Crystal  Space group  System  Theory  Remark  Result
gas-phase ligand exchange via proton transfer MoBr₄ + (CH₃)₃CNH₂ → Mo((CH₃)₃CNH)Br₃ + HBr  -  -  ωB97X-D3(BJ)  -  r(Mo–N) for the bond formed in the first product 1.86 Å; BO_Mayer(Mo–N) of the new bond in product 1 1.27; q_Mo (Hirshfeld, product 1) 0.54 e; H-Br distance (new bond, second product) 1.42 Å; Mayer's bond order for the new hydrogen-bromine bond in the second-listed product 0.99
Ca/Ta co-doped tetragonal ZrO₂ (P42/nmc) with 6.25% Ca and 12.5% Ta on the cation sites  -  fully relaxed, single Zr₂₆Ta₄Ca₂O₆₄ SQS  DFT (PBEsol)  the same calculation in r2SCAN+rVV10 missed its lab check; the cell is held, and may deform if free; linear only in small fields; functionals disagree widely  mean static dielectric constant at fixed strain 63.0; smallest principal component of the clamped static dielectric tensor 22.9; median principal value of the static relative permittivity tensor, constant strain 68.9; largest principal static relative permittivity ε^S 97.1
rocksalt MgO with 4 Mg replaced by Cd in a supercell of 16 formula units  -  one SQS supercell relaxed to zero stress, P1 symmetry  r²SCAN+rVV10  not checked against measurements  CN_eff(Mg) 5.9; largest Mg displacement magnitude u_max from ideal positions 0.09 Å; largest O displacement magnitude u_max from ideal positions 0.23 Å
Mg/Nb co-doped tetragonal Hf₀.₅Zr₀.₅O₂ (P42/nmc) with 6.25% Mg and 12.5% Nb on the cation sites  -  fully relaxed, single Hf₁₃Zr₁₃Nb₄Mg₂O₆₄ SQS  hybrid DFT (HSE06)  the same calculation in r2SCAN+rVV10 missed its lab check; the tetragonal cell is distorted, and is tetragonal only on average  mean static dielectric constant at fixed strain 32.1; smallest principal component of the clamped static dielectric tensor 19.2; median principal value of the static relative permittivity tensor, constant strain 31.9; largest principal static relative permittivity ε^S 45.2
aqueous cleavage of the Si-H bond of Si(OH)-H on an edge of a ten-atom cage cut from silicon and capped with H, as on a (100) face (a cluster model of silicon) by acid hydrolysis with H3O⁺  -  explicit solvation by 3 extra waters, 1 molar etchant, direct channel, not via an adduct  r²SCAN-D4/SMD//B3LYP-D4  this method missed its lab check; probably too high, as the hydronium must stay beside the bond  activation free energy at 25 °C (largest rise from the reactants or any earlier minimum) 106.9 kJ/mol; log10 of the reaction rate per bond in 1/s from the Eyring equation at 25 °C with 1 M etchant -5.9
bixbyite indium sesquioxide  Ia-3  As-for-O substitution (As_O)  DD-RSH-CAM  the carriers may be the host's own; a charge may not be stable; a further charge may be stable; this method missed its lab check  maximum stable charge state, q_max 7 e
initially bare Si(111), with adatoms and rest atoms (2×2), after adsorbing 2.6 Br per nm²  -  1.53 nm² cell  r²SCAN+rVV10  -  ⟨q_Bader⟩, added Br, CN_Si = 1 -0.69 e; average Br–Si distance for added Br with 1 bonded Si neighbours 2.248 Å
the reaction Ru(dmbd)(CO)3* → Ru(CO)3* + dmbd* on Al-terminated RuAl(100) precovered with 22.3 Ru per nm²  -  1.61 nm² cell, dmbd: 2,3-dimethylbutadiene  harmonic transition-state theory on optB88-vdW//rev-vdW-DF2  the same calculation in rev-vdW-DF2 missed its lab check on clean surfaces' barriers; the surface itself rearranges; the layer rearranges into a higher form than its reference, and a lower one may exist; the search may have missed a lower arrangement of the layer; no saddle was found on the path; may be too fast, as any rise to the separated fragments isn't counted  base-10 logarithm of the reactive sticking coefficient at 300 °C 0.0
Co_n (n = 6) on bare rutile-phase TiO₂(110)  -  minimum-energy configuration found, non-reacted with the surface  DFT (PBEsol)  the same calculation in r2SCAN+rVV10 missed its lab check; depends on the slab's thickness  formation energy per atom relative to the bulk metal 1.73 eV; binding energy per atom relative to free atoms (positive = bound) 4.09 eV
wurtzite ZnO with Li on 16.7% of the cation sites and Sc on 16.7% of the cation sites  -  stress-free, one quasi-random Zn32Li8Sc8O48 cell, lowest unconstrained path found for polarization reversal in 48 formula units  r²SCAN+rVV10  not checked against measurements  ferroelectric switching barrier 18.5 meV per formula unit
Si–Ge bond cleavage in Si(GeH₃)₂(OH)-GeH₃ (SiGe cluster model) by OH⁻ and N(CH₃)₄⁺ in aqueous solution  -  3 extra explicit H2O, [preassociated etchant] = 1 M, associative mechanism  PBE0-D3(BJ)/SMD//B3LYP-D4  this method missed its lab check; ωB97M-V's barriers for Ge and SiGe are far above those from measured etch rates  activation free energy at 25 °C (largest rise from the reactants or any earlier minimum) 61.9 kJ/mol; log10(k_Eyring/s⁻¹) per bond at 25 °C with 1 mol/L pre-associated etchant 1.9
w-aluminium nitride  -  N-Ge pair (Nᵢ–Ge_Al), defect charge -2, Cs point symmetry  HSE06 at r²SCAN's lattice  -  N-Ge bond distance at the defect site 1.766 Å
Ru(0001), with a full layer of H in fcc hollows  -  N atom (in C8H22N2Si; bonded to H, C and Si) of reacted SiH2(NHtBu)2 (turned into C8H23N2Si (with H from the slab, on Ru)), coverage 0.63 per nm²  PBEsol ΔSCF on r²SCAN+rVV10 geometries  its lab check passed, but had no case like this; other products may be lower  N 1s core-level binding energy (CLBE, Fermi-level reference, aligned to one measured peak) 398.56 eV
amorphous indium-gallium oxide (3:1 In:Ga)  -  In atom (bonded to 5 O; to 6 O without the defect; 2.56 Å from the defect) at an O vacancy (charge +2; the missing O was bonded to 3 In and 1 Ga; nearest metals In at 1.9 Å, In at 2.2 Å, Ga at 2.4 Å, In at 2.6 Å and In at 3.3 Å)  LAK on r²SCAN geometries  such values missed their lab check, which had only other elements; a learned potential made the glass; the sign means little, as η is near 1  ¹¹⁵In NMR quadrupolar coupling parameter C_Q 166 MHz
reaction RhCp(CO)2* → Rh(CO)2* + (Cp)* on Rh(211) precovered with 1.7 (Cp) per nm²  -  1.78 nm² of surface per periodic cell  optB88-vdW//rev-vdW-DF2  the same calculation in rev-vdW-DF2 missed its lab check on clean surfaces' barriers; the layer rearranges into a higher form than its reference, and a lower one may exist; an adsorbate's ring lies on the surface, and has nearly left its metal; the search may have missed a lower arrangement of the layer  forward barrier E_a,fwd, referenced to the adsorbed reactant 0.43 eV
low-cristobalite SiO₂(101) (single-silanol coverage: 4.9 nm⁻²)  -  band of the torsion of OH bonded to Si (mixed with the bend of OH bonded to Ta; the higher in wavenumber of 2 such; one mode per cell) at the reacting site before the step Ta-O-H* + HfCl4 → Ta-O-HfCl3* + HCl (earlier: TaCl5 binds at O-H and loses Cl as HCl, then H2O replaces the grafted group's Cl with OH, releasing HCl (four times)), cell covering 1.6 square nanometres  r²SCAN+rVV10  such values missed their lab check in r2SCAN+rVV10  ν̃_harm 974 1/cm; harmonic frequency with H replaced by D 722 1/cm